At the r²SCAN+rVV10 level, amorphous As33Se67 (remark: a learned potential made the glass; this method failed its lab check; its conductivities tend to be low) shows a Allen-Feldman thermal conductivity (100 K) of 0.138 W/(m K), a Allen-Feldman thermal conductivity (150 K) of 0.147 W/(m K), a Allen-Feldman thermal conductivity (200 K) of 0.151 W/(m K), a Allen-Feldman thermal conductivity (250 K) of 0.153 W/(m K), a Allen-Feldman thermal conductivity (400 K) of 0.155 W/(m K) and a Allen-Feldman thermal conductivity (500 K) of 0.155 W/(m K).